DFT results

Q: What does r2SCAN give for L12 Tl3La in Pm-3m, no. 221?
A: The d_NN(La–Tl) is 3.44 Å.

Task: estimate the r2SCAN result for PtLa2LiO6 in P21/c, no. 14.
Answer: d_NN(Pt–O) 1.97 Å, d_NN(Li–O) 2.05 Å and d_NN(La–O) 2.42 Å

Q: What does r2SCAN give for Ir3MnY2Ge4 in P-4m2, no. 115?
A: The d_NN(Ir–Ge) is 2.43 Å, the d_NN(Mn–Ge) is 2.53 Å and the d_NN(Y–Ge) is 3.16 Å.

Task: estimate the r2SCAN result for Au4AgPt in Cmmm, no. 65.
Answer: d_NN(Pt–Au) 2.83 Å and d_NN(Ag–Au) 2.85 Å

Q: What does r2SCAN give for VAs in Cmcm?
A: The d_NN(V–As) is 2.44 Å.

Task: estimate the r2SCAN result for CeZr2N4 in R-3m.
Answer: d_NN(Zr–N) 2.11 Å and d_NN(Ce–N) 2.39 Å

Task: estimate the r2SCAN result for IrCaSi2 in Cmcm, no. 63.
Answer: d_NN(Ir–Si) 2.43 Å and d_NN(Ca–Ir) 2.95 Å

Q: What does r2SCAN+rVV10 give for InLaFr2Cl6 in Fm-3m, no. 225?
A: The d_NN(La–Cl) is 2.76 Å, the d_NN(In–Cl) is 2.99 Å and the d_NN(Fr–Cl) is 4.07 Å.

Q: What does r2SCAN+U give for ZnTi2(PO4)3 in R-3c?
A: The d_NN(P–O) is 1.52 Å, the d_NN(Ti–O) is 1.91 Å and the d_NN(Zn–O) is 2.16 Å.

Q: What does r2SCAN give for MnTi2B2 in Immm, no. 71?
A: The first-neighbor distance r(B–B) is 1.76 Å, the d_NN(Mn–B) is 2.13 Å and the d_NN(Ti–B) is 2.36 Å.

Task: estimate the r2SCAN+rVV10 result for C3H12GaP in P21/m.
Answer: d_NN(C–H) 1.09 Å, d_NN(Ga–H) 1.57 Å and d_NN(C–P) 1.81 Å

Task: estimate the r2SCAN+rVV10 result for Rb2KAu3Sb2 in R-3m.
Answer: d_NN(Au–Sb) 2.67 Å, first-neighbor distance r(Rb–Rb) 3.49 Å and d_NN(K–Sb) 4.04 Å

Q: What does r2SCAN give for Al2PdIr in Fm-3m, no. 225?
A: The d_NN(Ir–Al) is 2.62 Å and the d_NN(Pd–Al) is 2.62 Å.

Q: What does r2SCAN+rVV10 give for InLa3Sb in Fmmm, no. 69?
A: The first-neighbor distance r(In–In) is 2.88 Å, the first-neighbor distance r(La–La) is 3.25 Å and the d_NN(La–Sb) is 3.29 Å.

Q: What does r2SCAN+rVV10 give for VNaCs2S4 in P21/m, no. 11?
A: The d_NN(V–S) is 2.13 Å, the d_NN(Na–S) is 2.72 Å and the d_NN(Cs–S) is 3.47 Å.

Q: What does r2SCAN give for GaZn2Co in Pmmn, no. 59?
A: The d_NN(Co–Ga) is 2.48 Å and the first-neighbor distance r(Zn–Zn) is 2.53 Å.

Q: What does r2SCAN give for AgCu5P in P4/mmm, no. 123?
A: The d_NN(Cu–P) is 2.32 Å, the first-neighbor distance r(Cu–Cu) is 2.58 Å and the d_NN(Cu–Ag) is 2.64 Å.

Q: What does r2SCAN+rVV10 give for YCl4 in C2/m, no. 12?
A: The first-neighbor distance r(Cl–Cl) is 2.00 Å and the d_NN(Y–Cl) is 2.63 Å.

Q: What does r2SCAN+U give for Pu3CaCs2O12 in P-1, no. 2?
A: The d_NN(Pu–O) is 1.84 Å, the d_NN(Ca–O) is 2.31 Å and the d_NN(Cs–O) is 3.32 Å.

Q: What does r2SCAN give for RuNiZr2Sb2 in I-42d, no. 122?
A: The d_NN(Ni–Sb) is 2.68 Å, the d_NN(Zr–Ni) is 2.68 Å and the d_NN(Zr–Ru) is 2.70 Å.

Q: What does r2SCAN give for Mn3ScGe2 in P63/mmc, no. 194?
A: The d_NN(Mn–Ge) is 2.49 Å, the first-neighbor distance r(Mn–Mn) is 2.64 Å and the d_NN(Sc–Ge) is 2.89 Å.

Task: estimate the r2SCAN result for InRhNb in P63/mmc, no. 194.
Answer: d_NN(Rh–In) 2.69 Å and first-neighbor distance r(Nb–Nb) 2.71 Å

Q: What does r2SCAN give for V5Na3O14 in P31m, no. 157?
A: The d_NN(V–O) is 1.59 Å and the d_NN(Na–O) is 2.49 Å.

Q: What does r2SCAN give for CaPd3PtB in P6/mmm?
A: The d_NN(Pd–B) is 2.14 Å, the d_NN(Pd–Pt) is 2.78 Å, the d_NN(Ca–Pd) is 3.09 Å and the d_NN(Ca–Pt) is 3.14 Å.